We ran PBEsol on the (010) surface of GaAl<sub>3</sub>N<sub>4</sub> in Cm (4.7 Å thick) and found that its surface energy is 2.4 J/m2.
We ran PBEsol on a neutral cobalt-on-palladium antisite defect (CoPd) in Co<sub>3</sub>PdSi<sub>4</sub> in R3 (supercell size: 32 atoms) and found that its density of states within about 0.4 eV of the Fermi level is 0.336 states/eV per atom.
We ran r2SCAN on the (010) surface of cotunnite-type calcium hydride (7.1 Å thick) and found that its distance between the film's outermost nuclei is 6.024 Å and its shortest distance between two atoms is 2.142 Å.
We ran PBEsol on hafnium at the zirconium position (HfZr) in ZrTi<sub>2</sub>N<sub>3</sub> in I4/mmm (1/5 substitution) and found that its density of states within about 0.4 eV of the Fermi level is 0.394 states/eV per atom.